IrInO4 (P2/c), neutral In vacancy, 24-atom cell, from the pure elements | HSE06 (remark: doubtful: it includes the strain energy of another functional's geometry) | formation energy: 6.1 eV
ordered HfS0.25Se0.25Te1.5 (Pm), neutral interstitial O (O(i)), 24-atom cell, from the pure elements | HSE06+D3(BJ) (remark: doubtful: it includes the strain energy of another functional's geometry) | formation energy: -4.0 eV
ordered Ta0.5Nb1.5O5 (P1), neutral Nb vacancy (V(Nb)) (site 1 of 3), 28-atom cell, from the pure elements | r²SCAN | formation energy: 13.4 eV
Ni4PdTi (F-43m), neutral Ti vacancy (V(Ti)), 24-atom cell, from the pure elements | r²SCAN | formation energy: 5.0 eV
Nb2ZrN3 (R32), neutral Nb vacancy (V(Nb)) (site 2 of 2), 48-atom cell, from the pure elements | r²SCAN | formation energy: 1.0 eV
SnAuHf4N2 (P-6m2), neutral Sn vacancy (V(Sn)), 32-atom cell, from the pure elements | PET-OMat-S (machine-learned potential) | formation energy: 1.7 eV
InPt4La2Si3 (P-4m2), neutral Si vacancy (V(Si)) (4-fold site), 30-atom cell, from the pure elements | PBEsol | formation energy: 1.8 eV
ordered Ga0.5Al0.5P0.875As0.125 (R3m), neutral Ga vacancy (V(Ga)) (site 1 of 4), 48-atom cell, from the pure elements | LDA (remark: doubtful: it includes the strain energy of another functional's geometry) | formation energy: 4.5 eV
Ti2GeN (R-3m), neutral N vacancy, 28-atom cell, from the pure elements | r²SCAN | formation energy: 4.2 eV
Ti5WC4Si2 (P3m1), neutral Si vacancy (V(Si)) (next to 3 Ti and 3 W), 48-atom cell, from the pure elements | PBEsol (remark: doubtful) | formation energy: 2.1 eV
Y3Pd2Si3 (P21/m), neutral Pd vacancy, 32-atom cell, from the pure elements | SOGGA11 (remark: doubtful: it includes the strain energy of another functional's geometry) | formation energy: 2.2 eV
In6NAs5 (Cm), neutral interstitial H (H(i)), 36-atom cell, from the pure elements | PBEsol | formation energy: 0.1 eV